DFT results

Q: What does HSE06 on r2SCAN geometries give for a Ga atom (neighbours O at 1.81, 1.81 and 1.89 Å; nearest metal Ga at 2.94 Å; 1.81 Å from the defect) with the most spin in its sphere at an O vacancy (charge +1; the missing O was bonded to 1 In and 2 Ga; nearest metals In at 1.8 Å, Ga at 1.8 Å, Ga at 2.8 Å, Ga at 3.2 Å and Zn at 3.6 Å) in low-density non-crystalline InGaZnO4 (mass density 4.75 g/cm³) (remark: not checked against measurements; a learned potential made the glass; this method's Ga and In couplings were 30 to 70% too small in two measured radicals; the isotropic part lacks core polarization; this form is never the stable one in HSE06)?
A: The isotropic hyperfine parameter for ⁶⁹Ga is 1229 MHz, the smallest-magnitude principal component of the ⁶⁹Ga HFC tensor is 1167 MHz, the intermediate-magnitude ⁶⁹Ga A-tensor principal component is 1169 MHz and the principal value of A(⁶⁹Ga) with the largest magnitude is 1353 MHz.

Task: estimate the HSE06 on r2SCAN geometries result for a Ga atom (neighbours O at 1.84, 1.86, 1.88 and 1.91 Å; nearest metal Ga at 3.17 Å; 4.32 Å from the defect) at an O vacancy (charge +1; the missing O was bonded to 2 In and 1 Ga; nearest metals In at 1.9 Å, In at 2.0 Å, Ga at 2.3 Å, Ga at 3.6 Å and Ga at 3.6 Å) in amorphous InGaO_x (In/Ga = 1/1) (remark: not checked against measurements; a learned potential made the glass; this method's Ga and In couplings were 30 to 70% too small in two measured radicals; the isotropic part lacks core polarization; this form is never the stable one in HSE06).
Answer: isotropic hyperfine parameter for ⁶⁹Ga 102 MHz, smallest-magnitude principal component of the ⁶⁹Ga HFC tensor 98.0 MHz, intermediate-magnitude ⁶⁹Ga A-tensor principal component 98.0 MHz and principal value of A(⁶⁹Ga) with the largest magnitude 109 MHz

Task: estimate the HSE06 on r2SCAN geometries result for a Ga atom (neighbours O at 1.80, 1.84, 1.87 and 1.87 Å; nearest metal Zn at 2.93 Å; 4.58 Å from the defect) at an O vacancy (charge +1; the missing O was bonded to 2 Ga and 1 Zn; nearest metals Ga at 1.8 Å, Zn at 2.5 Å, Ga at 2.7 Å, Zn at 3.6 Å and Ga at 3.7 Å) in amorphous GaZnO_x (Ga/Zn = 1/1) (remark: not checked against measurements; a learned potential made the glass; this method's Ga and In couplings were 30 to 70% too small in two measured radicals; the isotropic part lacks core polarization; this form is never the stable one in HSE06).
Answer: isotropic hyperfine parameter for ⁶⁹Ga 63.3 MHz, smallest-magnitude principal component of the ⁶⁹Ga HFC tensor 60.3 MHz, intermediate-magnitude ⁶⁹Ga A-tensor principal component 60.5 MHz and principal value of A(⁶⁹Ga) with the largest magnitude 69.3 MHz

Q: What does LAK on r2SCAN geometries give for a Ga atom (neighbours O at 1.87, 1.90 and 1.90 Å; H at 1.72 Å; nearest metal Ga at 2.89 Å; 1.57 Å from the defect) at an O vacancy holding one H (charge 0; as H on metal; the missing O was bonded to 3 Ga; nearest metals Ga at 1.6 Å, Ga at 2.0 Å, Ga at 2.1 Å, Ga at 3.3 Å and Ga at 3.4 Å) in amorphous form of Ga2O3 (remark: not checked against measurements; a learned potential made the glass; the isotropic part lacks core polarization; this form is never the stable one in HSE06)?
A: The isotropic hyperfine parameter for ⁶⁹Ga is 548 MHz, the smallest-magnitude principal component of the ⁶⁹Ga HFC tensor is 517 MHz, the intermediate-magnitude ⁶⁹Ga A-tensor principal component is 519 MHz and the principal value of A(⁶⁹Ga) with the largest magnitude is 610 MHz.

Task: estimate the HSE06 on r2SCAN geometries result for a Ga atom (neighbours O at 1.82, 1.83 and 1.88 Å; nearest metal Ga at 3.03 Å; 1.87 Å from the defect) with the most spin in its sphere at an O vacancy (charge +1; the missing O was bonded to 2 In and 1 Ga; nearest metals Ga at 1.9 Å, In at 2.1 Å, In at 2.4 Å, Ga at 3.0 Å and Ga at 3.4 Å) in amorphous InGaO_x (In/Ga = 1/2) (remark: not checked against measurements; a learned potential made the glass; this method's Ga and In couplings were 30 to 70% too small in two measured radicals; the isotropic part lacks core polarization; this form is never the stable one in HSE06).
Answer: isotropic hyperfine parameter for ⁶⁹Ga 941 MHz, smallest-magnitude principal component of the ⁶⁹Ga HFC tensor 890 MHz, intermediate-magnitude ⁶⁹Ga A-tensor principal component 895 MHz and principal value of A(⁶⁹Ga) with the largest magnitude 1040 MHz

Q: What does HSE06 on r2SCAN geometries give for a Ga atom (neighbours O at 1.81, 1.84, 1.85 and 1.86 Å; nearest metal Ga at 2.82 Å; 2.36 Å from the defect) at an O vacancy holding two H (charge +1; as two H on metals; the missing O was bonded to 2 Ga and 2 Zn; nearest metals Ga at 2.0 Å, Zn at 2.0 Å, Zn at 2.3 Å, Ga at 2.4 Å and Ga at 3.3 Å) in amorphous GaZnO_x (Ga/Zn = 5/1) (remark: a learned potential made the glass; this method's Ga and In couplings were 30 to 70% too small in two measured radicals; the isotropic part lacks core polarization; this form is never the stable one in HSE06)?
A: The isotropic hyperfine parameter for ⁶⁹Ga is -24.3 MHz, the smallest-magnitude principal component of the ⁶⁹Ga HFC tensor is -21.7 MHz, the intermediate-magnitude ⁶⁹Ga A-tensor principal component is -25.3 MHz and the principal value of A(⁶⁹Ga) with the largest magnitude is -26.1 MHz.

Q: What does HSE06 on r2SCAN geometries give for a Ga atom (neighbours O at 1.84, 1.88, 1.99, 1.99 and 2.05 Å; nearest metal Ga at 2.78 Å; 4.8 Å from the defect) at an O vacancy (charge +1; the missing O was bonded to 3 Ga; nearest metals Ga at 1.8 Å, Ga at 1.8 Å, Ga at 2.0 Å, Ga at 3.3 Å and Ga at 3.5 Å) in amorphous InGaO_x (In/Ga = 1/5) (remark: not checked against measurements; a learned potential made the glass; this method's Ga and In couplings were 30 to 70% too small in two measured radicals; the isotropic part lacks core polarization; this form is never the stable one in HSE06)?
A: The isotropic hyperfine parameter for ⁶⁹Ga is 39.4 MHz, the smallest-magnitude principal component of the ⁶⁹Ga HFC tensor is 36.4 MHz, the intermediate-magnitude ⁶⁹Ga A-tensor principal component is 36.6 MHz and the principal value of A(⁶⁹Ga) with the largest magnitude is 45.2 MHz.

Q: What does DFT (r2SCAN) give for a Ga atom (neighbours O at 1.80, 1.85, 1.85 and 1.88 Å; nearest metal Zn at 2.94 Å; 2.54 Å from the defect) at interstitial H (charge 0; as H on metal; nearest metals Zn at 1.7 Å, Zn at 1.7 Å, Ga at 2.5 Å, Zn at 2.9 Å and In at 3.4 Å) in In-Ga-Zn oxide (amorphous, 1:3:6 metal atomic ratio) (remark: a learned potential made the glass; the structure isn't a minimum in HSE06; this method's Ga and In couplings were 30 to 70% too small in two measured radicals; the isotropic part lacks core polarization; this form is never the stable one in HSE06)?
A: The isotropic hyperfine parameter for ⁶⁹Ga is -28.3 MHz, the smallest-magnitude principal component of the ⁶⁹Ga HFC tensor is -27.7 MHz, the intermediate-magnitude ⁶⁹Ga A-tensor principal component is -28.3 MHz and the principal value of A(⁶⁹Ga) with the largest magnitude is -28.8 MHz.

Q: What does LAK on r2SCAN geometries give for a Ga atom (neighbours O at 1.78, 1.82, 1.89 and 2.00 Å; nearest metal Ga at 2.75 Å; 2.42 Å from the defect) at an O vacancy (charge +1; the missing O was bonded to 2 Ga and 1 Zn; nearest metals Ga at 1.5 Å, Zn at 2.3 Å, Ga at 2.4 Å, Ga at 3.0 Å and Ga at 3.1 Å) in amorphous GaZnO_x (Ga/Zn = 2/1) (remark: not checked against measurements; a learned potential made the glass; the isotropic part lacks core polarization; this form is never the stable one in HSE06)?
A: The isotropic hyperfine parameter for ⁶⁹Ga is 1.9 MHz, the smallest-magnitude principal component of the ⁶⁹Ga HFC tensor is -9.4 MHz, the intermediate-magnitude ⁶⁹Ga A-tensor principal component is -9.6 MHz and the principal value of A(⁶⁹Ga) with the largest magnitude is 24.8 MHz.

Task: estimate the DFT (r2SCAN) result for a Ga atom (neighbours O at 1.82, 1.83 and 1.86 Å; nearest metal Ga at 3.03 Å; 1.84 Å from the defect) with the most spin in its sphere at an O vacancy (charge +1; the missing O was bonded to 3 Ga; nearest metals Ga at 1.7 Å, Ga at 1.8 Å, Ga at 1.9 Å, Zn at 3.5 Å and Zn at 3.5 Å) in In-Ga-Zn oxide (amorphous, 1:3:2 metal atomic ratio) (remark: not checked against measurements; a learned potential made the glass; this method's Ga and In couplings were 30 to 70% too small in two measured radicals; the isotropic part lacks core polarization; this form is never the stable one in HSE06).
Answer: isotropic hyperfine parameter for ⁶⁹Ga 1027 MHz, smallest-magnitude principal component of the ⁶⁹Ga HFC tensor 967 MHz, intermediate-magnitude ⁶⁹Ga A-tensor principal component 969 MHz and principal value of A(⁶⁹Ga) with the largest magnitude 1145 MHz

Q: What does HSE06 on r2SCAN geometries give for a Ga atom (neighbours O at 1.81, 1.86 and 1.87 Å; nearest metal Ga at 2.88 Å; 1.53 Å from the defect) with the most spin in its sphere at an O vacancy (charge +1; the missing O was bonded to 2 Ga and 1 Zn; nearest metals Ga at 1.5 Å, Ga at 1.8 Å, Zn at 2.0 Å, In at 3.2 Å and Zn at 3.2 Å) in amorphous In-Ga-Zn oxide (In:Ga:Zn = 1:1:2) (remark: not checked against measurements; a learned potential made the glass; the structure isn't a minimum in HSE06; this method's Ga and In couplings were 30 to 70% too small in two measured radicals; the isotropic part lacks core polarization; this form is never the stable one in HSE06)?
A: The isotropic hyperfine parameter for ⁶⁹Ga is 1188 MHz, the smallest-magnitude principal component of the ⁶⁹Ga HFC tensor is 1115 MHz, the intermediate-magnitude ⁶⁹Ga A-tensor principal component is 1116 MHz and the principal value of A(⁶⁹Ga) with the largest magnitude is 1331 MHz.

Task: estimate the HSE06 on r2SCAN geometries result for a Ga atom (neighbours O at 1.81, 1.81, 1.86 and 1.88 Å; nearest metal Zn at 3.15 Å; 4.67 Å from the defect) at an O vacancy (charge +1; the missing O was bonded to 2 Ga and 1 Zn; nearest metals Ga at 1.8 Å, Ga at 1.8 Å, Zn at 2.7 Å, Ga at 3.5 Å and Zn at 3.5 Å) in In-Ga-Zn oxide (amorphous, 2:3:1 metal atomic ratio) (remark: not checked against measurements; a learned potential made the glass; this method's Ga and In couplings were 30 to 70% too small in two measured radicals; the isotropic part lacks core polarization; this form is never the stable one in HSE06).
Answer: isotropic hyperfine parameter for ⁶⁹Ga 28.7 MHz, smallest-magnitude principal component of the ⁶⁹Ga HFC tensor 26.3 MHz, intermediate-magnitude ⁶⁹Ga A-tensor principal component 26.8 MHz and principal value of A(⁶⁹Ga) with the largest magnitude 33.0 MHz